Computed values

- SmPmK2S4 (space group P2/m): HSE06 hybrid DFT (remark: 4f levels left out) calculated smallest direct band-gap energy E_g,dir 3.13 eV
- HgCr2O4 (space group Fd-3m): HSE06 hybrid DFT calculated smallest direct band-gap energy E_g,dir 3.09 eV, calculated E_gap with SO coupling 2.43 eV
- SnTi4Te8 (space group F-43m): HSE06 hybrid DFT calculated smallest direct band-gap energy E_g,dir 0.21 eV
- Bi2Ca2O5 (space group P-1): HSE06 hybrid DFT calculated smallest direct band-gap energy E_g,dir 3.84 eV, calculated E_gap with SO coupling 3.69 eV, calculated E_g^dir (with SOC) 3.78 eV
- Rb3PmB2O6 (space group P-3m1): HSE06 hybrid DFT (remark: 4f levels left out) calculated smallest direct band-gap energy E_g,dir 4.37 eV
- NbTi2K3O8 (space group P-3m1): HSE06 hybrid DFT calculated smallest direct band-gap energy E_g,dir 4.28 eV, calculated E_gap with SO coupling 4.07 eV
- Ca3SeS2 (space group P-3m1): HSE06 hybrid DFT calculated smallest direct band-gap energy E_g,dir 3.93 eV, calculated E_gap with SO coupling 3.02 eV
- Pr5Si3N9 (space group Cmce): r2SCAN meta-GGA (remark: 4f levels left out) calculated smallest direct band-gap energy E_g,dir 2.07 eV
- CoZnBi2O6 (space group R3): HSE06 hybrid DFT calculated smallest direct band-gap energy E_g,dir 1.11 eV, calculated E_gap with SO coupling 0.89 eV
- Rb3GeCl7 (space group P4/mbm): HSE06 hybrid DFT calculated smallest direct band-gap energy E_g,dir 3.50 eV, calculated E_gap with SO coupling 3.47 eV
- MoCrO4 (space group I4_1md): HSE06 hybrid DFT calculated smallest direct band-gap energy E_g,dir 1.84 eV
- KAlGeO4 (space group P63): HSE06 hybrid DFT calculated smallest direct band-gap energy E_g,dir 5.80 eV, calculated E_gap with SO coupling 5.70 eV
- CaUF6 (space group Fm-3m): HSE06 hybrid DFT calculated smallest direct band-gap energy E_g,dir 3.62 eV
- RuAgRbBr6 (space group C2): HSE06 hybrid DFT calculated smallest direct band-gap energy E_g,dir 1.31 eV
- ZnPbBP2O9 (space group P-1): HSE06 hybrid DFT calculated smallest direct band-gap energy E_g,dir 2.63 eV, calculated E_gap with SO coupling 2.62 eV
- PuSr2NaO6 (space group P2_1/c): HSE06 hybrid DFT calculated smallest direct band-gap energy E_g,dir 3.53 eV
- Na2Y2HfS6 (space group C2/m): HSE06 hybrid DFT calculated smallest direct band-gap energy E_g,dir 3.30 eV, calculated E_gap with SO coupling 2.90 eV, calculated E_g^dir (with SOC) 3.29 eV
- C6N3S2F8 (space group P-1): HSE06 hybrid DFT calculated smallest direct band-gap energy E_g,dir 1.31 eV, calculated E_gap with SO coupling 1.31 eV
- germanium disulfide (GeS2) (space group P4_2/nmc): GW (G0W0 from r2SCAN) calculated smallest direct band-gap energy E_g,dir 2.92 eV, quasiparticle residue at the top of the valence band 0.76, Z factor at the conduction band edge 0.80, calculated E_gap with SO coupling 2.74 eV, calculated E_g^dir (with SOC) 2.90 eV; vs observed: GeS2 (amorphous): optical gap = 3.07 eV
- Au3RbCs2 (space group P4/mmm): HSE06 hybrid DFT calculated smallest direct band-gap energy E_g,dir 1.74 eV, calculated E_gap with SO coupling 0.82 eV, calculated E_g^dir (with SOC) 1.38 eV
- C4H6O3 (space group P2_1/c): HSE06 hybrid DFT calculated smallest direct band-gap energy E_g,dir 7.93 eV, calculated E_gap with SO coupling 7.84 eV
- LiCsB2Cl8 (space group R-3): HSE06 hybrid DFT calculated smallest direct band-gap energy E_g,dir 7.74 eV, calculated E_gap with SO coupling 7.67 eV
- ZnInF5 (space group C2/c): HSE06 hybrid DFT calculated smallest direct band-gap energy E_g,dir 5.72 eV, calculated E_gap with SO coupling 5.55 eV
- MnBa2Te2F2 (space group P-4m2): r2SCAN+rVV10 calculated smallest direct band-gap energy E_g,dir 2.09 eV, calculated E_gap with SO coupling 1.93 eV